First-principles data

Compound  Case  Theory  Remark  Result
isolated carbon adatom on an unsupported 2H-MoTe₂ monolayer  -  HSE06  the defect holds the carrier little better than the perfect sheet does; the same atoms are lower as another defect; one charge is never the lowest in HSE06 (negative U); such values missed their lab check  trap level E_t − E_v (0/-1) 1.80 eV; trap depth E_c − E_t (0/-1) -0.23 eV; charge-state transition energy E(0/-1) on the absolute vacuum scale -3.42 eV; trap level E_t − E_v (-1/-2) 1.79 eV; trap depth E_c − E_t (-1/-2) -0.22 eV; charge-state transition energy E(-1/-2) on the absolute vacuum scale -3.43 eV
NiCp(NO) adsorbed on Ni/Si-terminated NiSi(111)  -  optB88-vdW//rev-vdW-DF2  the same calculation in rev-vdW-DF2 missed its lab check  chemisorption or physisorption energy (negative if bound) -2.86 eV; energy of formation from Ni(s), CH₄(g), NH₃(g), H₂O(g) and H₂(g) 6.27 eV
gas-phase Cl⁺ formation via e⁻ + BiCl → Bi + Cl⁺ + 2e⁻  -  B2GP-PLYP-D3(BJ)//ωB97X-D3(BJ)  not checked against measurements  thermochemical reaction threshold ΔE(0 K) 15.94 eV
wurtzite zinc(II) oxide  Ga_Zn–V_Zn, charge 0, spin 1/2, about C1 symmetry, nucleus: Ga with 4 O at 1.80 to 1.90 Å, part of the defect, 4.77 Å from the atom with the most spin  r2SCAN on HSE06 geometries  -  C_Q(⁶⁹Ga) -20.9 MHz; atomic spin population (Voronoi partitioning) 0.000 electrons
scandium-doped wurtzite AlN (29.2% of cation sites)  stress-free, one quasi-random Al34Sc14N48 cell  r2SCAN+rVV10  -  effective coordination number of aluminum 4.0; average length of bonds to Al 1.904 Å; effective coordination number of scandium 4.0; average length of bonds to Sc 2.074 Å; effective coordination number of nitrogen 3.8; average length of bonds to N 1.937 Å
defect of charge +2 consisting of holes self-trapped as a peroxide in a loosely packed amorphous InGaZnO₄ network of density 5.53 g/cm³  on atoms within a few Å of an O site at the top of the valence band, originally bonded to Ga at 1.95 Å, Zn at 1.97 Å, Zn at 2.04 Å, Zn at 2.08 Å, Fermi level at the conduction band minimum, against the perfect film  HSE06 (relaxed in HSE06)  a learned potential made the glass; not checked against measurements, and a related check on crystals missed; one site in one model  formation energy in charge state +2 3.17 eV
Si(100)-(2×1), with one OH and one H on each dimer, and every OH on the same side of the row  reaction O-H* + InMe3 → O-InMe2* + CH4 (first ligand exchange), 1.18 nm² cell  HSE06-D3(BJ)//r2SCAN+rVV10  not checked against measurements  adsorption energy prior to reaction (negative values indicate binding) -0.92 eV; reaction energy from separated reactants to separated products -1.74 eV; ΔE_rxn from separated reactants to products still adsorbed on the surface -1.93 eV; energy change on desorption of the product molecule (adsorbed → gas) 0.18 eV
gas-phase dissociative electron attachment e⁻ + AlH(SiMe3) → Al(SiMe3) + H⁻  -  B2GP-PLYP-D3(BJ)//ωB97X-D3(BJ)  not checked against measurements  thermochemical reaction threshold ΔE(0 K) 1.77 eV
Hf₀.₅Zr₀.₅O₂ + 12.5 at.% Al + 12.5 at.% Nb (cation basis), orthorhombic Pbca, antipolar  stress-free, one quasi-random Hf12Zr12Al4Nb4O64 cell  r2SCAN+rVV10  -  effective coordination number of aluminum 5.2; average length of bonds to Al 1.942 Å; effective coordination number of hafnium 6.8; average length of bonds to Hf 2.128 Å; effective coordination number of zirconium 6.7; average length of bonds to Zr 2.138 Å
gas-phase bond fission of PF₄ yielding PF₃ + F  -  B2GP-PLYP-D3(BJ)//ωB97X-D3(BJ)  not checked against measurements  bond dissociation energy at 0 K 2.36 eV
amorphous phase of In-Ga-Zn-O with 4:2:3 cation stoichiometry  O atom (of a hydroxyl; neighbours Ga at 1.90 Å (which has 5 O), Zn at 1.96 Å (4 O); H at 0.981 Å; 0.98 Å from the defect) at interstitial H (charge -1; as a hydroxyl; nearest metals Zn at 2.4 Å, Ga at 2.5 Å, Zn at 3.0 Å, In at 3.2 Å and Ga at 3.3 Å)  r²SCAN  not checked against measurements; a learned potential made the glass; it may ionize in a larger cell; metals trap two of the electrons, and in HSE06 such forms are almost never as stable as charge +1; includes a lasting rearrangement of the glass; without the cell's charged background, about 0.2 eV higher per unit of positive charge; with the core hole its sign may differ  O 1s binding energy shift in the initial-state approximation, relative to the O mean in the pristine film 0.69 eV; initial-state O 1s core-level shift (CLS) from the same atom's binding energy in the pristine structure 0.65 eV
AlN(0001) with NH₂ on three of every four top Al atoms and NH₃ on the fourth, with adsorbed H₂O  coverage 1.00 per nm², intact  RPBE-D3//r2SCAN+rVV10  not checked against measurements; the slab has an unscreened polarization field  E_slab+ads − E_slab − E_ads,free -0.32 eV
WClBr₂ + Br⁺ dissociation channel of isolated WClBr₃⁺  -  ωB97M-V//ωB97X-D3(BJ)  not checked against measurements  0 K dissociation energy 6.78 eV
gaseous GaF2Cl  name: chlorodifluorogallium  PBE0-D3(BJ)//ωB97X-D3(BJ)  -  vertical IE 12.76 eV
elementary step Al(CH₃)₃* + * → Al(CH₃)₂* + CH₃* on Al-terminated Al₃Ta(110)  -  optB88-vdW//rev-vdW-DF2  this method puts whole depositions too far uphill  surface reaction energy ΔE, each adsorbate in its own cell 0.12 eV
clean (110) surface of molybdenum  reaction Mo(NMe2)4 → Mo(NMe2)3* + NMe2* (Mo(NMe2)4 = tetrakis(dimethylamido)molybdenum) at a full inhibitor layer of aniline (bound by aniline → C6H6N* + ½ H2; 2.6 per nm²), less one molecule per cell,, 1.54 nm² cell  r2SCAN+rVV10  not checked against measurements; an unconfirmed saddle  apparent activation energy relative to the separated reactants 0.03 eV; ΔE‡ shift of the TS level by the inhibitor (inhibited − uninhibited, best site on each) 4.30 eV
atomic Cl adsorbed on Ir(111), with a quarter layer of O in fcc hollows (2×2)  coverage 0.98 per nm²  vdW-DF2  not checked against measurements  E_slab+ads − E_slab − E_ads,free -2.56 eV; adsorption energy per half Cl₂ molecule consumed, free Cl₂ as reference -1.43 eV
gaseous YBr  name: yttrium monobromide  ωB97M-V without VV10//ωB97X-D3(BJ)  not checked against measurements  mean electronic polarisability at zero frequency 20.4 Å³
Ir(NH₂)⁻ + Cl dissociation channel of electron attachment to an isolated IrCl(NH₂) molecule  -  r2SCAN-D4//ωB97X-D3(BJ)  not checked against measurements; a ground state's spin is unsure  thermochemical reaction threshold ΔE(0 K) 3.14 eV
aqueous oxidation of the Ge-Ge bond of GeH2(GeH3)-GeH3 (a cluster model of germanium) by H2O2 with HCl  3 further explicit waters, etchant at 1 mol/L, its parts already together, one-step oxidation  PBE0-D3(BJ)/SMD//B3LYP-D4  this method missed its lab check; the change with temperature is unreliable; ωB97M-V's barriers for Ge and SiGe are far above those from measured etch rates  log10(k_Eyring/s⁻¹) per bond at 80 °C with 1 mol/L pre-associated etchant -8.9
gas-phase dissociative ionization e⁻ + iPrNH2 → CH3CHNH2 + CH3⁺ + 2 e⁻  parent molecule: isopropylamine  B2GP-PLYP-D3(BJ)//ωB97X-D3(BJ)  this method's mean absolute error is over its lab check's limit  thermochemical reaction threshold ΔE(0 K) 13.15 eV
β-Si₃N₄(0001) with surface group densities of 6.0 nm⁻² (OH) and 6.0 nm⁻² (NH)  (cyclopentadienyl)trimethoxohafnium adsorbed, 1.50 nm² cell  transition-state theory on ωB97M-V//r2SCAN+rVV10  not checked against measurements; the slab has a lower form  activation energy for molecular desorption from the Arrhenius equation at 250 °C 1.23 eV; 150 °C rate constant for desorption as the intact molecule, as log10(k/s⁻¹) 7.1; 250 °C rate constant for desorption as the intact molecule, as log10(k/s⁻¹) 9.9; 350 °C rate constant for desorption as the intact molecule, as log10(k/s⁻¹) 11.8
gaseous InCl2  -  ωB97M-V//PBE0-D3(BJ)  -  ground-state spin multiplicity 2
heavily Sb-doped 4H-SiC (P6_3mc) with 6.25% substitution on the C sublattice (3.0×10²¹ cm⁻³)  periodic array of neutral dopants, site beside 4 Si (hexagonal), at the undoped r2SCAN lattice, site symmetry 3m, no spin-orbit coupling  LAK on r2SCAN geometries  not checked against measurements; another form is close in energy, and other methods may prefer it; the valence band edge is ill-defined  calculated mean energy of the lowest majority-spin impurity band in the gap (above the valence band edge) 0.22 eV; calculated bottom of the lowest majority-spin impurity band in the gap (above the valence band edge) -0.20 eV; calculated top of the lowest majority-spin impurity band in the gap (above the valence band edge) 0.99 eV; degree of filling of the lowest majority-spin impurity band in the forbidden gap 100 %; share on Sb of the lowest majority-spin impurity band in the gap 35 %; share on Sb's neighbors of the lowest majority-spin impurity band in the gap 17 %